DFT results

Sc₂Ta₃C₄ (C2/m, no. 12), neutral vacant Ta site (Va_{Ta}) (5-fold site), 27-site supercell by AM05 -> density of states within about 0.4 eV of the Fermi energy 0.329 states/eV per atom
Hf4ZrS9Te (P3m1) by HSE06+D3(BJ) -> density of states within about 0.4 eV of the Fermi energy 0.159 states/eV per atom
In₂Al₂AsSb₃(11-20) surface (P3m1, no. 156), d_slab = 11.0 Å by hybrid DFT (HSE06) -> computed energy band gap 1.5 eV
CaZn2AlSi (I-4m2) by hybrid DFT (HSE06) -> density of states within about 0.2 eV of the Fermi energy 0.148 states/eV per atom
tetragonal Pt₃Al (P4/mbm, no. 127), Bi replacing Pt (Bi_{Pt}) (site 3 of 3), site fraction 1/24 by PET-OMAD-S (machine-learned potential) (remark: doubtful: a label or description may not fit the structure that was computed) -> substitution energy E_sub 1.6 eV
ordered SnAs₀.₈P₀.₂(001) surface (I4/mmm, no. 139), d_slab = 14.2 Å by r²SCAN+SOC (remark: doubtful) -> work function 4.2 eV
Pd₃AuBi₂Sb₆ (R-3, no. 148), neutral Bi-on-Au antisite defect (Bi_{Au}), 48-atom host supercell, chemical potentials taken from the elemental phases by optB88-vdW (remark: doubtful: it includes the strain energy of another functional's geometry) -> E_f 1.4 eV
Ta₃Mo₄Cr(110) surface (P4/mmm, no. 123), d_slab = 8.9 Å by HSEsol -> work function 4.8 eV
Ga₃Al₁₀Zn₂P₆As₉ (P1, no. 1), close dopant pair by DFT (r2SCAN) -> shortest Zn–Zn distance 3.734 Å
Cr₄AlTe₈(001) surface (F-43m, no. 216), d_slab = 16.6 Å by DFT (r2SCAN) -> magnetic moment 0.9 μB per atom
La₃RuTe₂ (I4/mmm, no. 139), K replacing La (K_{La}) (6-fold site), site fraction 1/15 by DFT (r2SCAN) -> density of states within about 0.4 eV of the Fermi energy 0.391 states/eV per atom
PtZn3 (I4/mmm), (100) surface, 5.7 Å film by DFT (PBEsol) -> specific surface energy 1.4 J/m2
Ca4BiTe2I (I4/mmm), Si substituting for Bi, 1 in 4 by DFT (PBEsol) (remark: doubtful) -> total spin magnetic moment of the cell 0.246 μB, largest local magnetic moment (spin contribution) 0.085 μB
GaAl₄PAs₄(010) surface (Cm, no. 8), d_slab = 6.0 Å by GAM -> specific surface energy 0.7 J/m2
V4InGaC2 (P-6m2), (11-20) surface, 7.4 Å film by PET-OMat-S (machine-learned potential) -> specific surface energy 2.4 J/m2
Hf₂RuGe₂(100) surface (P4/mbm, no. 127), d_slab = 9.6 Å by SevenNet-0 (machine-learned potential) -> specific surface energy 1.6 J/m2